Compound & Symmetry & Functional & Result \\
\hline
CsKOsO$_4$ & I-4 & BLYP & polycrystalline shear modulus in the Voigt-Reuss-Hill approximation 4.62 GPa; Hill-averaged Young's modulus 12.53 GPa; C11 26.14 GPa; C12 9.69 GPa; C13 10.02 GPa \\
ordered W$_{0.75}$Mo$_{0.25}$N & Fdd2 & PET-OMAD-S (machine-learned potential) & polycrystalline shear modulus in the Voigt-Reuss-Hill approximation 115.8 GPa; Hill-averaged Young's modulus 313.0 GPa; largest normal-mode wavenumber at the simulation cell's Brillouin-zone center 532.6 cm-1; total energy with respect to the Imm2-ordered phase 1.177 meV/atom; VRH Poisson's ratio 0.351; v$_L$ (polycrystal) 5.891 km/s \\
PbZrN$_2$ & R-3m & SevenNet-0 (machine-learned potential) & polycrystalline shear modulus in the Voigt-Reuss-Hill approximation 50.42 GPa; Hill-averaged Young's modulus 136.2 GPa; C11 271.2 GPa; C12 134.7 GPa; C13 94.28 GPa; C33 204.0 GPa \\
Al4PAsSb2 & I-42m & PET-OMat-S (machine-learned potential) & polycrystalline shear modulus in the Voigt-Reuss-Hill approximation 32.22 GPa; Hill-averaged Young's modulus 81.80 GPa; C11 91.26 GPa; C12 43.28 GPa; C13 45.44 GPa; C33 82.12 GPa \\